HSE06 gives interstitial H near the interface of orthorhombic Hf0.5Zr0.5O2(100) on amorphous SiO2 (4.1 Å into the orthorhombic Hf0.5Zr0.5O2 from interface 2, bonded to 1 O at charge +1, bonded to 1 Hf + 2 Zr at charge -1) (remark: one site in one model; shallow levels aren't counted; its depth differs with its charge) a stable charge with the Fermi level at the VBM of orthorhombic Hf0.5Zr0.5O2 of 1 e and a stable charge with the Fermi level at the CBM of orthorhombic Hf0.5Zr0.5O2 of -1 e.